{"compound": "OH-terminated amorphous SiO2 (4.1 OH nm⁻²)", "system": "reaction MoF6 → MoF5* + F* at a full inhibitor layer of trimethoxy(propyl)silane (bound by Si(nPr)(OMe)3 + H* → SiC5H13O2* + CH4O; 2.8 per nm²), less one molecule per cell,, at a gas pressure of 10 Pa, in a 1.45 nm² simulation cell", "method": "transition-state theory on HSE06-D3(BJ)//r2SCAN+rVV10", "remark": "not checked against measurements; a product has no bond to the surface, and might desorb; an unconfirmed saddle; one patch of a glass that a learned potential made; the product can fall back, so it assumes a further step that takes 1 s; the slab has a lower form; with estimated vibrations", "log10(r_net / s⁻¹) per site at 250 °C, competing reactions neglected": -5.2, "log10(r_net / s⁻¹) per site at 400 °C, competing reactions neglected": -4.3, "log10(r_net / s⁻¹) per site at 550 °C, competing reactions neglected": -5.4}
{"compound": "bare Ru(0001) slab", "system": "reaction Ta(NMe2)5 → C10H29N5Ta* + H* (by C-H scission; Ta(NMe2)5 = pentakis(dimethylamido)tantalum) at a full inhibitor layer of acetic acid (bound by AcOH → C2H3O2* + ½ H2; 7.6 per nm²), at a gas pressure of 10 Pa, in a 1.57 nm² simulation cell", "method": "transition-state theory on optB88-vdW//r2SCAN+rVV10", "remark": "not checked against measurements; from a constrained structure, not a true saddle; the final products' energy is unknown; the inhibitors move aside, over an unknown barrier; with estimated vibrations", "log10(r_net / s⁻¹) per site at 150 °C, competing reactions neglected": -55.8, "log10(r_net / s⁻¹) per site at 250 °C, competing reactions neglected": -46.3, "log10(r_net / s⁻¹) per site at 350 °C, competing reactions neglected": -39.9}
{"compound": "bare W(110) slab", "system": "reaction HfCp(NMe2)3 → Hf(C5H5)(NMe2)2* + NMe2* (HfCp(NMe2)3 = (cyclopentadienyl)tris(dimethylamido)hafnium) at a full inhibitor layer of pyrrole (bound by pyrrole → C4H4N* + ½ H2; 4.7 per nm²), less one molecule per cell,, at a gas pressure of 10 Pa, in a 1.48 nm² simulation cell", "method": "transition-state theory on optB88-vdW//r2SCAN+rVV10", "remark": "not checked against measurements; from a constrained structure, not a true saddle; the final products' energy is unknown; the inhibitors move aside, over an unknown barrier; with estimated vibrations", "log10(r_net / s⁻¹) per site at 150 °C, competing reactions neglected": -22.1, "log10(r_net / s⁻¹) per site at 250 °C, competing reactions neglected": -19.1, "log10(r_net / s⁻¹) per site at 350 °C, competing reactions neglected": -17.2}
{"compound": "amorphous Si3N4 with 4.3 NH2 and 4.3 NH per 100 Å² of surface", "system": "reaction N-H* + Ru(cymene)(chd) → N-Ru(cymene)(chd·H)* (Ru(cymene)(chd) = (1,3-cyclohexadiene)(p-cymene)ruthenium), at a gas pressure of 10 Pa, in a 1.16 nm² simulation cell", "method": "transition-state theory on optB88-vdW//r2SCAN+rVV10", "remark": "r2SCAN+rVV10 missed its lab check on sticking probabilities; a lower path may exist; crowded by its periodic images; its edge-sharing tetrahedra may be unusually reactive; one patch of a glass that a learned potential made; the product can fall back, so it assumes a further step that takes 1 s; the slab has a lower form", "log10(r_net / s⁻¹) per site at 150 °C, competing reactions neglected": -9.3, "log10(r_net / s⁻¹) per site at 250 °C, competing reactions neglected": -10.4, "log10(r_net / s⁻¹) per site at 350 °C, competing reactions neglected": -11.1, "log10(r_net / s⁻¹) per site at 450 °C, competing reactions neglected": -11.6}
{"compound": "bare Mo(110) slab", "system": "reaction MoCl5 → MoCl4* + Cl* at a full inhibitor layer of acetylacetone (enol) (bound by Hacac → C5H7O2* + ½ H2; 3.3 per nm²), less one molecule per cell,, at a gas pressure of 10 Pa, in a 1.54 nm² simulation cell", "method": "transition-state theory on rev-vdW-DF2//r2SCAN+rVV10", "remark": "not checked against measurements; an unconfirmed saddle; the product can fall back, so it assumes a further step that takes 1 s; with estimated vibrations", "log10(r_net / s⁻¹) per site at 250 °C, competing reactions neglected": -3.2, "log10(r_net / s⁻¹) per site at 400 °C, competing reactions neglected": -2.5, "log10(r_net / s⁻¹) per site at 550 °C, competing reactions neglected": -2.1}
{"compound": "bare TiN(100)", "system": "reaction Mo(cht)(CO)3 → Mo(cht)(CO)2* + CO* (Mo(cht)(CO)3 = tricarbonyl(cycloheptatriene)molybdenum) at a full inhibitor layer of butanethiol (bound by BuSH → C4H9S* + ½ H2; 5.6 per nm²), less one molecule per cell,, 1.78 nm² cell, gas at 10 Pa", "method": "transition-state theory on optB88-vdW//r2SCAN+rVV10", "remark": "not checked against measurements; from a constrained structure, not a true saddle; the final products' energy is unknown; the reference layer relaxed to a lower form; with estimated vibrations", "log10(r_net / s⁻¹) per site at 150 °C, competing reactions neglected": -46.1, "log10(r_net / s⁻¹) per site at 250 °C, competing reactions neglected": -37.9, "log10(r_net / s⁻¹) per site at 350 °C, competing reactions neglected": -32.3}
{"compound": "OH-terminated amorphous HfO2 (6.7 OH nm⁻²)", "system": "reaction O-H* + HfCl4 → O-HfCl3* + HCl at a full inhibitor layer of bis(dimethylamino)dimethylsilane (bound by SiMe2(NMe2)2 + H* → SiC4H12N* + C2H7N; 1.7 per nm²), less one molecule per cell,, at a gas pressure of 10 Pa, in a 1.19 nm² simulation cell", "method": "transition-state theory on optB88-vdW//r2SCAN+rVV10", "remark": "not checked against measurements; from a constrained structure, not a true saddle; one patch of a glass that a learned potential made; the true top may be higher; with estimated vibrations", "log10(r_net / s⁻¹) per site at 150 °C, competing reactions neglected": 3.8, "log10(r_net / s⁻¹) per site at 250 °C, competing reactions neglected": 4.1, "log10(r_net / s⁻¹) per site at 350 °C, competing reactions neglected": 4.1}
{"compound": "OH-terminated amorphous Al2O3 (7.2 OH nm⁻²)", "system": "reaction C2H3O2* + H2O → AcOH + OH* at a full inhibitor layer of acetic acid (bound by AcOH + OH* → C2H3O2* + H2O; 5.4 per nm²), at a gas pressure of 10 Pa, in a 1.11 nm² simulation cell", "method": "transition-state theory on HSE06-D3(BJ)//r2SCAN+rVV10", "remark": "r2SCAN+rVV10 missed its lab check on layers' densities and losses; a higher saddle may lie on the way; one patch of a glass that a learned potential made; the loss may only thin the layer; the slab has a lower form; the top comes before the co-reactant splits; with estimated vibrations", "log10(r_net / s⁻¹) per site at 150 °C, competing reactions neglected": -6.9, "log10(r_net / s⁻¹) per site at 250 °C, competing reactions neglected": -5.0, "log10(r_net / s⁻¹) per site at 350 °C, competing reactions neglected": -4.1, "log10(r_net / s⁻¹) per site at 450 °C, competing reactions neglected": -3.5}
{"compound": "Si(100)-(2×1), with one H on each dimer atom", "system": "reaction hexyne → C6H10* (in which the surface's Si-Si bond parts; hexyne = 3-hexyne), 1.18 nm² cell, gas at 10 Pa", "method": "transition-state theory on ωB97M-V//r2SCAN+rVV10", "remark": "r2SCAN+rVV10 missed its lab check on sticking probabilities; with estimated vibrations", "log10(r_net / s⁻¹) per site at 150 °C, competing reactions neglected": -21.6, "log10(r_net / s⁻¹) per site at 250 °C, competing reactions neglected": -17.7, "log10(r_net / s⁻¹) per site at 350 °C, competing reactions neglected": -14.9, "log10(r_net / s⁻¹) per site at 450 °C, competing reactions neglected": -13.0}